As1 Ba2 Ge1 Pd6 (space group R-3m) by DFT (PBEsol) => K_0 97 GPa